DFT results

Q: What does r²SCAN+rVV10 give for VMoSSe3 (space group P3m1, no. 156) (on the lattice of TaMoSSe3)?
A: The N(E) within ~0.2 eV of E_F is 0.100 states/eV per atom, the spin polarization around the Fermi energy is -10.25 % and the maximum local spin moment is 1.118 μ_B.